Formula  Space group  Functional  Remark  ΔH_mix relative to Ca2Cu2AsSb (P-6m2) and Ca2Cu2AsBi (P-6m2) [meV atom⁻¹]
Ca4Cu4As2BiSb  Imm2  optB88-vdW  doubtful: the cell and its end members may not have kept one structure  -0.359